First-principles data

## Nb3Mo3PbGe (R3), +2% uniaxial strain along [0001]
HSEsol+SOC results
density of states within about 0.2 eV of the Fermi level: 0.337 states/eV per atom

## Ca2Cr2N3 (C2/m, #12)
DFT-PBEsol results
density of states within about 0.2 eV of the Fermi level: 0.569 states/eV per atom

## Sc4GaC2Bi (P-6m2)
DFT-PBEsol results
density of states within about 0.2 eV of the Fermi level: 0.383 states/eV per atom
shear modulus (Hill average): 60.01 GPa
Young's modulus (Hill average): 148.9 GPa
elastic constant C11: 198.3 GPa
elastic constant C12: 65.66 GPa
elastic constant C13: 41.49 GPa

## InGaAsSb (P4/mmm, #123), P = 1 GPa
BEEF-vdW results
density of states within about 0.2 eV of the Fermi level: 0.608 states/eV per atom
mean Fermi velocity: 7.712 10⁵ m/s

## Ag2InSbSe4 (I-4m2)
DFT-r2SCAN results
density of states within about 0.2 eV of the Fermi level: 0.233 states/eV per atom

## Sr2Pd4As3 (I-4m2, #119), P = 6 GPa
DFT-r2SCAN results
density of states within about 0.2 eV of the Fermi level: 0.408 states/eV per atom

## La2ScTe (R-3m, #166)
DFT-HSE06 results
density of states within about 0.2 eV of the Fermi level: 0.658 states/eV per atom
mean Fermi velocity: 3.357 10⁵ m/s
shear modulus (Hill average): 23.25 GPa
Young's modulus (Hill average): 58.33 GPa
elastic constant C11: 72.75 GPa
elastic constant C12: 15.93 GPa

## Ta2SiSeTe (P3m1, #156), -1% strain applied along the [1-100] axis
r²SCAN+D3(BJ) results
density of states within about 0.2 eV of the Fermi level: 0.249 states/eV per atom
energy relative to the unstrained cell: 0.968 meV/atom
uniaxial stress, positive in tension: -1.458 GPa

## Hf3Au5 (P4/mmm, #123)
DFT (LDA) results
density of states within about 0.2 eV of the Fermi level: 0.541 states/eV per atom

## BaRuGeO6 (P312, #149)
DFT-PBEsol results
density of states within about 0.2 eV of the Fermi level: 0.584 states/eV per atom
spin polarisation near the Fermi level: 45.27 %
largest spin moment on one atom: 0.717 μB

## MgGa6Al (P4/mmm, #123), P = 2.5 GPa
OFR2 results
density of states within about 0.2 eV of the Fermi level: 0.363 states/eV per atom

## Ge2C3 (R3m), at 2 GPa
DFT-PBEsol results
density of states within about 0.2 eV of the Fermi level: 0.143 states/eV per atom

## ZnInF6 (R-3, #148)
MGGAC results
density of states within about 0.2 eV of the Fermi level: 0.970 states/eV per atom

## Cr2CuN (Pmmn)
DFT-HSE06 results
density of states within about 0.2 eV of the Fermi level: 0.594 states/eV per atom

## Cr4Mo3 (C2/m, #12), (001) plane strained biaxially by +1.5%
DFT-PBEsol results
density of states within about 0.2 eV of the Fermi level: 0.772 states/eV per atom
energy relative to the unstrained cell: 7.943 meV/atom
mean in-plane stress, positive in tension: 6.764 GPa

## ZrCu2Sb (P6_3/mmc, #194)
DFT-PBEsol results
density of states within about 0.2 eV of the Fermi level: 0.561 states/eV per atom

## Ba2Pd4AuSb3 (P-4m2, #115)
DFT-HSE06 results
density of states within about 0.2 eV of the Fermi level: 0.406 states/eV per atom

## UPt (Cmcm, #63)
TM results
density of states within about 0.2 eV of the Fermi level: 2.000 states/eV per atom
mean Fermi velocity: 1.456 10⁵ m/s
spin polarisation near the Fermi level: 53.57 %

## ψ-Au3In2, (10-10) plane strained biaxially by +1.6%
PBEsol+D3(BJ) results
density of states within about 0.2 eV of the Fermi level: 0.288 states/eV per atom

## TiBrI2 (Ama2, #40), +3% strain applied along the [010] axis
r²SCAN+D3(BJ) results
density of states within about 0.2 eV of the Fermi level: 0.601 states/eV per atom
spin polarisation near the Fermi level: 99.79 %
largest spin moment on one atom: 0.927 μB
energy relative to the unstrained cell: 1.716 meV/atom
uniaxial stress, positive in tension: 0.479 GPa

## Ir3RuCu2 (P4mm, #99), lattice parameters set to Ir3NiCu2 values
DFT-r2SCAN results
density of states within about 0.2 eV of the Fermi level: 0.750 states/eV per atom

## Mo5Pt3Ni2 (Cm, #8), P = 10 GPa
DFT (LDA) results
density of states within about 0.2 eV of the Fermi level: 0.830 states/eV per atom

## IrTi7 (P2/m, #10)
LDA (VWN) results
density of states within about 0.2 eV of the Fermi level: 1.642 states/eV per atom

## PdCu2Si (P4/mmm, #123)
WC results
density of states within about 0.2 eV of the Fermi level: 0.395 states/eV per atom